[HSE] Si4O5N2/Si(001), Si dangling bond (backed by three Si, a model of the Pb1 centre) with added S near the interface, located in Si, interface 2 at a distance of 1.1 Å (remark: one site in one model; the site was built around H, so may be tight; a lower structure may be missing; the passivant also bonds to other atoms; not checked against measurements): passivation reaction energy (negative if exothermic) exchanging atoms with orthorhombic S8 (Fermi level at mid-gap of Si) = 0.29 eV, passivation energy ΔE_pass with H2S as precursor and H2 as by-product (negative = exothermic), E_F at midgap of Si = 0.71 eV
[HSE] Si dangling bond (backed by three O) with added S near the interface of SiO2 on Si0.75Ge0.25(110) strained to Si, depth in a-SiO2 = 4.3 Å, relative to interface 2 (remark: one site in one model; the site was built around H, so may be tight; a lower structure may be missing; not checked against measurements): passivation reaction energy (negative if exothermic) exchanging atoms with orthorhombic S8 (Fermi level at mid-gap of Si0.75Ge0.25) = -0.57 eV, passivation reaction energy (negative if exothermic) from H2S, releasing H2 (Fermi level at mid-gap of Si0.75Ge0.25) = -0.15 eV
[r²SCAN] near-interface V_O–S complex for SiO2 on polar-face 4H-SiC, 0.9 Å into the amorphous SiO2 from interface 1, the Si face (0001) of 4H-SiC against SiO2 (remark: one site in one model; not checked against measurements): passivation reaction energy (negative if exothermic) exchanging atoms with orthorhombic S8 (Fermi level at mid-gap of 4H-SiC) = -0.62 eV, passivation reaction energy (negative if exothermic) from H2S, releasing H2 (Fermi level at mid-gap of 4H-SiC) = -0.34 eV
[r²SCAN] oxygen-vacancy–sulfur complex near the interface of an amorphous HfO2 film on amorphous In2O3, depth in a-In2O3 = 6.5 Å, relative to interface 1 (remark: one site in one model; a lower structure may be missing; not checked against measurements): passivation ΔE (exothermic negative) for atom exchange with orthorhombic S8, Fermi level at mid-gap in amorphous In2O3 = 0.26 eV, passivation reaction energy (negative if exothermic) from H2S, releasing H2, Fermi level at mid-gap of amorphous In2O3 = 0.54 eV
[HSE] oxygen-vacancy–sulfur complex near the interface of an amorphous Al2O3 film on amorphous InGaZnO4, depth in a-InGaZnO4 = 2.4 Å, relative to interface 1 (remark: one site in one model; a nearby site is lower; a lower state of another sort isn't counted; a lower structure may be missing; the passivant doesn't stay bonded at the defect; includes a wider rearrangement of the stack; an unsure charge correction; not checked against measurements): passivation ΔE (exothermic negative) for atom exchange with orthorhombic S8, Fermi level at mid-gap in amorphous InGaZnO4 = -2.97 eV, passivation reaction energy (negative if exothermic) from H2S, releasing H2, Fermi level at mid-gap of amorphous InGaZnO4 = -2.55 eV